threefold-coordinated Al bonded to two N and one O, in place of a Si dangling bond, near the Si4O5N2/Si(001) interface, 4.1 Å into the a-Si4O5N2 from interface 1
functional: DFT-HSE06
remark: one site in one model; a hybrid's energy for a metal is a doubtful reference; not checked against measurements
passivation reaction energy (negative if exothermic) exchanging atoms with fcc Al and Si (Fermi level at mid-gap of Si): -1.47 eV